Simulation summary

| formula | space group | system | method | result |
|---|---|---|---|---|
| WCo | P6_3/mmc, hexagonal | (10-10) slab, 12.4 Å thick | PBEsol | γ_surf 3.46 J/m² |
| DyNi2P2 | I4/mmm, tetragonal | - | OFR2 | formation energy from the elements -1.04 eV atom⁻¹ |
| PdGaO2 | R-3m, rhombohedral | (11-20) slab, 4.4 Å thick | r2SCAN | γ_surf 1.50 J/m² |
| W2Ir9Pt | P4/mmm, tetragonal | neutral vacant platinum site, calculated in a cell of 48 atoms | GAM | density of states N(E) averaged over approximately E_F ± 0.4 eV 0.722 states/eV per atom |